{"formula": "gas-phase negative ion formation via e⁻ + CrCl3 → CrCl2⁻ + Cl", "xc": "ωB97M-V//ωB97X-D3(BJ)", "remark": "not checked against measurements", "E_th (thermochemical, 0 K) [eV]": 0.29}